Computed values

Calculations on Mn₃Fe₂ [R-3m, rhombohedral] with r2SCAN meta-GGA yield a largest magnetic moment from the spin density integrated over an atomic sphere of 3.60 μB. With r2SCAN meta-GGA, we obtain for Sc3FeGa3Sn2 [P-62m] a largest magnetic moment from the spin density integrated over an atomic sphere of 1.45 μB.